Simulation summary

According to DFT-r2SCAN, Mo1 Sn1 Te4 (space group P2/m, #10) has a density of states within about 0.2 eV of the Fermi energy of 0.597 states/eV per atom. At the DFT-PBEsol level, Ba1 Sb2 (space group P21/m, #11) (+2.4% uniaxial strain along [001], other dimensions held) (remark: doubtful) shows a density of states within about 0.2 eV of the Fermi energy of 0.147 states/eV per atom. According to optB86b-vdW, Co1 Ge1 Pd3 Si3 (space group Pm, #6) (at 2 GPa) has a density of states within about 0.2 eV of the Fermi energy of 0.287 states/eV per atom. At the DFT-PBE level, NiTi (space group P4/mmm) shows a density of states within about 0.2 eV of the Fermi energy of 1.397 states/eV per atom, a mean carrier speed at the Fermi energy of 3.202 10⁵ m/s and an energy relative to the CsCl-type phase of 18.28 meV/atom. At the DFT (LDA) level, In1 Na2 Sn1 (space group F-43m, #216) shows a density of states within about 0.2 eV of the Fermi energy of 0.595 states/eV per atom and a mean carrier speed at the Fermi energy of 6.707 10⁵ m/s. According to DFT (LDA), PbTi4C3Ge2 (space group R3m) (at 6 GPa) has a density of states within about 0.2 eV of the Fermi energy of 0.419 states/eV per atom. At the DFT-PBEsol level, Hf1 Ni2 Pt1 Si4 (space group Pm, #6) shows a density of states within about 0.2 eV of the Fermi energy of 0.405 states/eV per atom. At the DFT (LDA) level, Co2 Ru1 (space group Amm2, #38) shows a density of states within about 0.2 eV of the Fermi energy of 1.340 states/eV per atom, a degree of spin polarisation around E_F of 8.03 % and a maximum local spin moment of 1.045 Bohr magnetons. According to optB86b-vdW, Ti2AuCuSi4 (space group P-4m2) (at 5 GPa) has a density of states within about 0.2 eV of the Fermi energy of 0.448 states/eV per atom. At the DFT-PBE level, Ag1 C2 Zn1 Zr1 (space group I-4m2, #119) (at 1.5 GPa) shows a density of states within about 0.2 eV of the Fermi energy of 0.434 states/eV per atom. According to DFT-PBEsol, Ge2 Nb1 Sb1 (space group R3m, #160) (on the lattice of VGe2Sb) has a density of states within about 0.2 eV of the Fermi energy of 0.489 states/eV per atom and a mean carrier speed at the Fermi energy of 3.785 10⁵ m/s. According to DFT-r2SCAN, Li4CoZnIn2 (space group R3m) has a density of states within about 0.2 eV of the Fermi energy of 0.426 states/eV per atom. According to RPBE, Ge4P2BrI (space group Cm) (remark: doubtful) has a density of states within about 0.2 eV of the Fermi energy of 0.035 states/eV per atom. According to PBE+D3(BJ), B1 In2 Sb3 (space group Imm2, #44) has a density of states within about 0.2 eV of the Fermi energy of 0.081 states/eV per atom. According to revPBE+D3(BJ), Ag2 Pb1 (space group Fm-3m, #225) (remark: doubtful) has a density of states within about 0.2 eV of the Fermi energy of 0.387 states/eV per atom. At the DFT-PBE level, an ultrathin sheet of Nb1 Ru1 Te4 shows a density of states within about 0.2 eV of the Fermi energy of 0.236 states/eV per atom. At the DFT-PBE level, indium bismuthide (InBi) (space group P4/nmm, #129) (+2.4% uniaxial strain along [001]) shows a density of states within about 0.2 eV of the Fermi energy of 0.273 states/eV per atom, a mean carrier speed at the Fermi energy of 6.527 10⁵ m/s, an E_strain of 1.002 meV/atom and a longitudinal stress in uniaxial tension (+) or compression (−) of 0.455 GPa. According to PBE+D3(BJ), Se4 Sn1 V1 (space group P2/m, #10) (+3.6% uniaxial strain along [001]) has a density of states within about 0.2 eV of the Fermi energy of 0.569 states/eV per atom, a degree of spin polarisation around E_F of 28.94 %, a maximum local spin moment of 0.738 Bohr magnetons, an E_strain of 7.817 meV/atom and a longitudinal stress in uniaxial tension (+) or compression (−) of 3.031 GPa. According to DFT-PBE, Ca1 Pd4 Sb2 Zr1 (space group R-3m, #166) (at 2 GPa) has a density of states within about 0.2 eV of the Fermi energy of 0.243 states/eV per atom. At the DFT-PBE level, RuIrSi4 (space group R-3m) shows a density of states within about 0.2 eV of the Fermi energy of 0.405 states/eV per atom. At the DFT-r2SCAN level, NbSiC2 (space group P63mc) shows a density of states within about 0.2 eV of the Fermi energy of 0.390 states/eV per atom. At the DFT-PBE level, Ag1 Al2 Cu4 Ni1 (space group R3m, #160) (-1.6% uniaxial strain along [11-20]) shows a density of states within about 0.2 eV of the Fermi energy of 0.314 states/eV per atom, an E_strain of 0.227 meV/atom and a longitudinal stress in uniaxial tension (+) or compression (−) of -0.271 GPa. According to rev-vdW-DF2, Li (space group Im-3m) has a density of states within about 0.2 eV of the Fermi energy of 0.469 states/eV per atom, a mean carrier speed at the Fermi energy of 8.671 10⁵ m/s, a Hill-averaged shear modulus G_H of 5.13 GPa, a polycrystalline Young's modulus (Hill) of 13.64 GPa, a single-crystal elastic constant C11 of 15.09 GPa and a single-crystal elastic constant C12 of 12.48 GPa. As measured, it has a shear modulus of 4.24 GPa, a Young's modulus of 11.5 GPa (bcc), a C11 of 13.5 GPa (bcc, 298 K) and a C12 of 11.44 GPa (bcc, single crystal, 298 K). According to DFT-PBEsol, CoNi2Pt (space group P2/m) has a density of states within about 0.2 eV of the Fermi energy of 1.296 states/eV per atom, a mean carrier speed at the Fermi energy of 2.691 10⁵ m/s, a degree of spin polarisation around E_F of -70.82 % and a maximum local spin moment of 1.830 Bohr magnetons.